First-principles data

| Crystal | Symmetry | Case | Method | Remark | Result |
|---|---|---|---|---|---|
| CaLaAuSi₃ (calcium lanthanum gold silicide) | Fmmm | - | r²SCAN | - | main component Vzz of the EFG tensor at Au 18.0 ×10²¹ V/m²; asymmetry parameter of the electric field gradient at Au 0.32; magnitude of CQ(Au) 239 MHz; highest nuclear quadrupole resonance frequency of gold 121 MHz |
| Rh-Cr-Al compound Rh₂CrAl | Fm3̄m | - | r2SCAN + SOC | - | Cr orbital moment for magnetization along [0.49 0.49 1] 0.024 μ_B; μ_orb of Cr (spins ∥ [1 1̄ 0]) 0.024 μ_B |
| Ba₃IrC₄ (barium iridium carbide) | C2/m | - | r²SCAN | - | visible transmittance T_vis at a film thickness of 10 nm 44 % |
| Pr-Au-Sn compound PrAuSn | P6₃/mmc | 197Au nuclear gamma resonance (NGR) spectrum | r²SCAN | - | QS(Au) 3.41 mm/s; main component Vzz of the EFG tensor at Au 32.2 ×10²¹ V/m²; asymmetry parameter of the electric field gradient at Au 0.00 |
| Ba5Sb4 | Cmce | electrons | r2SCAN + SOC | The undoped crystal's own electrons and holes change the coefficient by 10 μV/K or more up to 10¹⁹ per cm³ at 600 K and up to 10²⁰ at 900 K, and the second set's often at heavier doping and lower temperature too. Those values, of which some even have their sign reversed, hang on the gap, and on giving electrons and holes the same relaxation time. r2SCAN usually makes a gap too narrow. HSE06 gives these bands a gap of 0.69 eV | thermoelectric power at 900 K and a carrier density of 1e+19 cm⁻³ 3 μV/K |
| LaAuSb2 | P4/nmm | - | PBE | - | longitudinal acoustic velocity (vL) 3.34 km s⁻¹; transverse sound velocity 1.73 km s⁻¹; Debye temperature (ΘD) 192 K |
| potassium strontium vanadate (KSrVO₄) | P2₁2₁2₁ | 600 K | r²SCAN | - | lattice thermal conductivity along the a axis 1.1 W/m·K |
| K₂AuPO₄ | P2₁/m | - | r²SCAN | - | main component Vzz of the EFG tensor at Au 32.4 ×10²¹ V/m²; asymmetry parameter of the electric field gradient at Au 0.99; magnitude of CQ(Au) 429 MHz; highest nuclear quadrupole resonance frequency of gold 247 MHz |
| Heusler Ru₂HfSn | Fm3̄m | - | MS2 | - | unit-cell parameter a 6.373 Å |
| Mg-Rh-Au compound Mg₂RhAu₄ | I4/mmm | - | r²SCAN | - | main component Vzz of the EFG tensor at Rh -1.43 ×10²¹ V/m² |
| orthorhombic Sb₂Se₃(101)/tetragonal Bi₂O₂Se(103) heterostructure | - | - | r2SCAN+rVV10 with HSE06 band edges | - | conduction band discontinuity ΔEc (positive if higher in Sb₂Se₃) 0.69 eV |
| orthorhombic dysprosium chromite | - | - | r²SCAN | - | TN (without 4f moments) 93 K; mean-field transition temperature TMF without 4f moments 130 K; Curie-Weiss temperature ΘCW (4f moments not included) -139 K; magnon bandwidth 24 meV; fastest spin-wave speed 8.1 km s⁻¹ |
| Ba₈SbP₄ | C2/m | - | r2SCAN+rVV10 | - | Drude plasma frequency 0.71 eV; root-mean-square Fermi velocity 2.38 ×10⁵ m/s; ρλ 245 ×10⁻¹⁶ Ω m²; minimum plasma frequency 0.16 eV; ωp,max 1.18 eV; ρ × λ (best axis) 91.5 ×10⁻¹⁶ Ω m² |
| Na3LiU2Te6 | C2/m | - | r2SCAN+rVV10 shifted to the HSE06 gap | - | n(589 nm) 1.74 |
| Pt-Au-Ga compound Pt₂AuGa₂ | P4/mbm | - | r²SCAN | - | main component Vzz of the EFG tensor at Pt -8.76 ×10²¹ V/m²; asymmetry parameter of the electric field gradient at Pt 0.26; main component Vzz of the EFG tensor at Au 8.98 ×10²¹ V/m²; asymmetry parameter of the electric field gradient at Au 0.00; magnitude of CQ(Au) 119 MHz; highest nuclear quadrupole resonance frequency of gold 59.4 MHz |
| Os₂B₃ (osmium boride) | P6₃/mmc | 189Os nuclear gamma resonance (NGR) spectrum | r²SCAN | - | osmium nuclear quadrupole coupling e²Qq -11.21 mm/s; main component Vzz of the EFG tensor at Os -15.7 ×10²¹ V/m²; asymmetry parameter of the electric field gradient at Os 0.00 |
| SrPdPtGa5 | Imm2 | - | r²SCAN | - | main component Vzz of the EFG tensor at Pt 4.57 ×10²¹ V/m²; asymmetry parameter of the electric field gradient at Pt 0.76 |
| ordered Sr₃In₀.₅Al₀.₅ | I4/mmm | - | r²SCAN | - | resistivity–mean free path product along the worst axis 279 ×10⁻¹⁶ Ω m² |
| C5H9N2O8Tm | C2221 | - | r2SCAN+rVV10 | - | root mean square displacement (RMSD) of O along the crystallographic a axis at 298 K 0.145 Å; RMS atomic displacement (O, b axis, 298 K) 0.135 Å; square root of the c-axis mean-square displacement (MSD) of O at 298 K 0.167 Å |
| Ti-Au-Sn compound Ti₆AuSn | Pm3̄ | 197Au nuclear gamma resonance (NGR) spectrum | r²SCAN | - | QS(Au) 0.01 mm/s; main component Vzz of the EFG tensor at Au 0.119 ×10²¹ V/m²; asymmetry parameter of the electric field gradient at Au 0.22 |
| V-Pt compound V₂Pt | Fmmm | - | r2SCAN + SOC | - | μ_orb of V (spins ∥ b) 0.003 μ_B; local orbital moment on V for spin quantisation along the c axis -0.017 μ_B |
| Tl₂CrCl₃F | Cmmm | - | HSE06 | - | maximum absolute site-projected moment within Cr spheres 3.06 μ_B |
| Ba-Pt-Au compound BaPt₂Au | R3̄m | - | r²SCAN | - | visible transmittance T_vis at a film thickness of 10 nm 44 % |
| full-Heusler Fe₂TiSi | - | hole-type charge carriers | HSE06 + SOC | - | thermoelectric power at 600 K and a carrier density of 1e+18 cm⁻³ 617 μV/K; thermoelectric power at 600 K and a carrier density of 1e+19 cm⁻³ 420 μV/K; thermoelectric power at 600 K and a carrier density of 1e+20 cm⁻³ 229 μV/K; thermoelectric power at 600 K and a carrier density of 1e+21 cm⁻³ 80 μV/K |
| CaCrAlO4 | Pnma | random alloy | r2SCAN+U | - | mixing enthalpy ΔH_mix 1.8 meV/atom; enthalpic interaction parameter 0.025 eV per shared site; total spin moment per atom 0.00 μB per atom |
| anorpiment (diarsenic trisulfide) | - | - | r2SCAN + SOC | - | ni(900 K) 7.8e+14 per cm³ |
| Ba₈AuP₅ (barium gold phosphide) | I4̄ | - | r2SCAN+rVV10 | - | main component Vzz of the EFG tensor at Au 0.33 ×10²¹ V/m²; asymmetry parameter of the electric field gradient at Au 0.00; magnitude of CQ(Au) 4.31 MHz; highest nuclear quadrupole resonance frequency of gold 2.15 MHz |
| monolayer HfSe₂ stacked on monolayer BiTeI | - | - | r2SCAN+rVV10 with HSE06 band edges | - | conduction band discontinuity ΔEc (positive if higher in HfSe₂) 0.578 eV |
| LaY2Mg3Ir2Pd | Amm2 | - | r²SCAN | - | main component Vzz of the EFG tensor at La 1.02 ×10²¹ V/m²; asymmetry parameter of the electric field gradient at La 0.70; magnitude of CQ(La) 5.06 MHz; highest nuclear quadrupole resonance frequency of lanthanum 1.03 MHz |
| BaN (barium nitride) | P1̄ | - | r2SCAN+rVV10 | - | volume 29.3 Å3/atom |
| Y₇Te₂ (yttrium telluride) | Pnma | - | r2SCAN+rVV10 | - | interstitial electron count per f.u. 0.15 |
| Hf₂CrB₆ (hafnium chromium boride) | P6/mmm | - | r2SCAN + SOC | - | local orbital moment on Hf for spin quantisation along the c axis -0.003 μ_B; orbital magnetic moment of hafnium with spins along the a axis -0.005 μ_B; orbital magnetic moment of chromium with spins along the a axis 0.004 μ_B |